Calculated properties

orthorhombic ordered Ta1.5Nb0.5W3Co (space group Immm) by PET-OMat-S (machine-learned potential) -> formation energy 0.06 eV/atom